Calculated properties

hexagonal Os [P63/mmc], vacancy-assisted molybdenum migration, on Os's site, paired with a vacancy of Os by PBEsol on r²SCAN geometries (remark: the same calculation in r2SCAN missed its lab check on differences between solutes) => Q with thermal equilibrium vacancies 6.73 eV, Ea for diffusion at constant cv 3.25 eV
amorphous oxide with a metal composition of In:Ga:Zn = 5:1:6, In atom (bonded to 5 O; 3.95 Å from the defect) at an O vacancy holding one H (charge +1; as H on metal; the missing O was bonded to 1 In, 1 Ga and 2 Zn; nearest metals Ga at 1.8 Å, Zn at 2.0 Å, In at 2.1 Å, Zn at 2.7 Å and Zn at 3.0 Å) by DFT (r2SCAN) (remark: not checked against measurements; a learned potential made the glass; without the cell's charged background, about 0.2 eV higher per unit of positive charge; with the core hole its sign may differ) => initial-state In 1s binding energy relative to the average for indium in the defect-free film 0.18 eV, initial-state chemical shift of the In 1s XPS binding energy from the same atom's defect-free value 0.34 eV
Mo(PF3)3* dissociation to Mo(PF3)2* + PF3* on Si-terminated MoSi2(112) (tetragonal phase) by harmonic transition-state theory on optB88-vdW//rev-vdW-DF2 (remark: the same calculation in rev-vdW-DF2 missed its lab check on barriers) => log10(k1/s⁻¹), forward step, T = 200 °C 5.5, log10(k1/s⁻¹), forward step, T = 300 °C 7.0, log10(k1/s⁻¹), forward step, T = 400 °C 8.1, log10 of the reverse reaction rate per site in s⁻¹ at unit coverages and 300 °C 8.6
non-crystalline InGaZnO4 formed by cooling at 270 kelvin per picosecond, Zn atom (bonded to 4 O; to 5 O without the defect; 2.42 Å from the defect) at an O vacancy (charge +2; the missing O was bonded to 1 In, 2 Ga and 1 Zn; nearest metals Ga at 2.1 Å, In at 2.2 Å, Ga at 2.3 Å, Zn at 2.4 Å and Ga at 3.6 Å) by LAK on r²SCAN geometries (remark: such values missed their lab check; a learned potential made the glass) => ⁶⁷Zn quadrupole coupling C_Q (eQV_zz/h) 18.8 MHz
gaseous ZnEtCl, name: chloro(ethyl)zinc by CCSD(T)//ωB97X-D3(BJ) => vertical ionisation energy (VIE) 10.28 eV
wurtzite Al0.67Sc0.33N with Zn on 6.25% of the cation sites and compensating vacancies on 2.08% of the N sites, stress-free, one quasi-random Al29Sc16Zn3N47 cell, uniform polarization reversal through the layered hexagonal structure by DFT (r2SCAN) => spontaneous polarization Ps (half the switched charge along c) 107.0 μC cm⁻²
Ta4N3 [I4/mmm], Ru migration by the interstitial mechanism, an ordered alloy by PBEsol on r²SCAN geometries (remark: not checked against measurements; a lower path may be missing) => migration energy in the (001) plane 3.06 eV, 3D migration barrier 3.75 eV, highest saddle-point energy along the Ru diffusion path relative to bulk Ru 8.99 eV
amorphous SiO2 with 4.1 OH per nm², reaction C2H5O* → C2H4 + OH* at a full inhibitor layer of ethanol (bound by EtOH + OH* → C2H5O* + H2O; 3.4 per nm²), 1.45 nm² cell by transition-state theory on HSE06-D3(BJ)//r²SCAN+rVV10 (remark: r2SCAN+rVV10 missed its lab check on layers' densities and losses; one patch of a glass that a learned potential made; the slab has a lower form; with estimated vibrations) => lg(k_forward/s⁻¹) at 250 °C -12.1
wurtzite GaN [P63mc], vacancy on Ga's site, charge -3, no free-carrier scattering, 1e20 defects/cm³, averaged over directions by PBEsol (partly with r²SCAN force constants) + T-matrix and Boltzmann transport (remark: the same calculation in r2SCAN missed its lab check on dopants that give free carriers; the defect's scattering is probably a little low; a lower structure may have been missed; this charge state may not be the stable one) => phonon thermal conductivity degradation (T = 300 K) 62 %, excess thermal resistivity at 300 K 7.4 m K/kW
bare RuAl(110), Si atom (in C4H12N2Si; bonded to 2 N, and to 2 Ru and Al of the surface) of reacted SiH2(NMe2)2 (split into C4H12N2Si (on Al and Ru) and 2 × H (on Ru)), coverage 1.00 per nm² by r²SCAN ΔSCF on r²SCAN+rVV10 geometries (remark: not checked against measurements; other products may be lower) => core-level Si 2p3/2 binding-energy shift (relative to Si bonded to 2 H and 2 N in gaseous SiH2(NMe2)2, after adding the adsorbate-free surface's work function) -1.58 eV, initial-state part of the Si 2p3/2 shift (relative to Si bonded to 2 H and 2 N in gaseous SiH2(NMe2)2, after adding the adsorbate-free surface's work function) 1.40 eV, final-state (screening) part of the Si 2p3/2 shift (relative to Si bonded to 2 H and 2 N in gaseous SiH2(NMe2)2, after adding the adsorbate-free surface's work function) -2.98 eV
polar Pca2₁ phase of Hf0.5Zr0.5O2 with 3.12 cat.% Ba and compensating vacancies on 1.56% of O sites, (001) film at +2% biaxial strain, one quasi-random Zr16Hf15BaO63 cell, single domain, axis 1 the long one and 3 along the polarization as counted from fluorite by DFT-LDA (remark: not checked against measurements) => elastic stiffness constant C11 302 GPa, elastic stiffness constant C22 349 GPa, elastic stiffness constant C33 333 GPa, elastic stiffness constant C23 108 GPa, elastic stiffness constant C13 93 GPa, elastic stiffness constant C12 98 GPa
elementary step Co(CH2CHCH)* → Co* + CH2CHCH* on the Al/Co-terminated CoAl(110) slab by optB88-vdW//rev-vdW-DF2 (remark: this method puts whole depositions too far uphill; the program warned about an electronic state) => ΔE of reaction with adsorbates at infinite separation -0.07 eV
amorphous indium-zinc oxide (1:1 In:Zn), O atom (neighbours Zn at 1.91 Å (which has 3 O), In at 2.24 Å (6 O), In at 2.26 Å (5 O), In at 2.43 Å (4 O); 2.39 Å from the defect) at an O vacancy (charge +1; the missing O was bonded to 1 In and 2 Zn; nearest metals Zn at 1.8 Å, In at 2.0 Å, Zn at 2.3 Å, Zn at 3.4 Å and Zn at 3.5 Å) by HSE06 on r²SCAN geometries (remark: not checked against measurements; a learned potential made the glass; this form is never the stable one in HSE06) => ¹⁷O isotropic hyperfine coupling constant -51.2 MHz, principal ¹⁷O hyperfine coupling constant of smallest magnitude -39.7 MHz, intermediate-magnitude principal value of the ¹⁷O hyperfine tensor -39.8 MHz, ¹⁷O HFC tensor principal value of greatest magnitude -74.0 MHz
vacuum-separated HfO2 (110) slab containing 8 cation planes and constructed from the non-centrosymmetric orthorhombic structure (space group Pca2_1), polar axis c, with 3 × (O replaced by 2 F) on each face per 36 Å² cell by r²SCAN on r²SCAN+rVV10 geometries (remark: not checked against measurements; it may have no barrier to the lower form; only metastable) => surface energy γ (mean of both faces, relative to the crystal and free HF and H2O at 0 K) -1.0 J m-2, relative energy (references: monoclinic P21/c bulk, free HF and free H2O, 0 K) -234.8 meV per cation, oxygen-to-fluorine substitution energy of the bare film per O replaced by 2 F (reactant HF, byproduct H2O, negative if favorable) -2.174 eV, absolute difference in E_vac between the top and bottom surfaces 0.00 eV
gaseous Hf(NMe2)2(OMe)⁺, singlet, cation of: bis(dimethylamido)(methoxo)hafnium by ωB97X-D3(BJ) => ZPE correction 5.637 eV
NH2 adsorbed on Si(100)-(2×1), with one OH and one H on each dimer, and every OH on the same side of the row, coverage 0.85 per nm², reacted: its N on 2 Si, inserted into a surface bond, and in the surface 1 Si-Si bond opened by rev-vdW-DF2//r²SCAN+rVV10 (remark: not checked against measurements; electrons probably enter the slab's conduction band, so it's sensitive to the cell and method; other products may be lower) => energy of reactive adsorption from the gas phase, negative for exothermic adsorption -2.51 eV
gas-phase DEA channel As(OH) + e⁻ → As⁻ + OH by PBE0-D3(BJ)//ωB97X-D3(BJ) (remark: not checked against measurements) => reaction threshold energy from thermochemistry at 0 K 2.41 eV
gaseous CBrI, name: bromoiodomethylene by r²SCAN-D4//ωB97X-D3(BJ) => relative electronic energy of the triplet (singlet = 0) 0.29 eV
elementary step SiI3CH3* + * → CH3* + SiI3* on Cu(111) by RPBE//rev-vdW-DF2 (remark: the path may rise further; only an estimate, as no saddle converged; further bonds break past the saddle; the top lies below the separated reactants or products) => ETS relative to the gas-phase reactant 0.62 eV
reaction Ru(MeCp)2(g) + 24 O3(g) → Ru(s) + 12 CO2(g) + 7 H2(g) + 24 O2(g) by optB88-vdW//rev-vdW-DF2 (remark: this method missed its lab check, putting depositions too far uphill) => ZPE-uncorrected reaction energy (electronic energies only) -80.39 eV, Gibbs reaction energy at 200 °C, all gases at 1 bar each -92.88 eV, Gibbs reaction energy at 300 °C, all gases at 1 bar each -95.32 eV, Gibbs reaction energy at 400 °C, all gases at 1 bar each -97.73 eV
substitutional Pt on one Si site 4.4 Å below the Si-terminated (112) surface of tetragonal WSi2 by r²SCAN+rVV10 on rescaled rev-vdW-DF2 geometries (remark: the same calculation in rev-vdW-DF2 missed its lab check on pure metals) => substitutional energy of Pt at the Si site (μ_Pt and μ_Si from the pure solids) 2.12 eV
4H-SiC, H_i-Mg_Si, 4H polytype, charge -1, Cs symmetry, local vibrational mode: the 2nd highest of 3, a bend or wag of H across its bond to C by DFT (r2SCAN) => fraction of the mode's kinetic energy localized on the defect's H atom 0.85, fraction of the mode's kinetic energy on a C atom 1.09 Å from the defect's H atom 0.11, fraction of the mode's kinetic energy on a Mg atom 1.73 Å from the defect's H atom 0.03, polar angle θ of the displacement relative to c (defect H) 66 deg
an isolated pair of neutral Mg and Se atoms, lowest electronic state found, positive if the Se end is positive by scalar-relativistic r²SCAN => net electric dipole at a pair distance of 1.1 Å -1.25 D, net electric dipole at a pair distance of 1.2 Å -1.89 D, net electric dipole at a pair distance of 1.3 Å -2.69 D, net electric dipole at a pair distance of 1.4 Å -3.56 D, net electric dipole at a pair distance of 1.5 Å -4.39 D, net electric dipole at a pair distance of 1.6 Å -5.10 D
ZrN [Fm-3m], Mo migration by the vacancy mechanism, on Zr's site, paired with a vacancy of Zr, rich limits set by the pure elements or spontaneous vacancies, ignoring other compounds by DFT (r2SCAN) (remark: this method missed its lab check; diffusion in real samples may be far faster) => activation energy of diffusion with equilibrium vacancies, Zr-rich 6.00 eV, activation energy of diffusion with equilibrium vacancies, N-rich 3.78 eV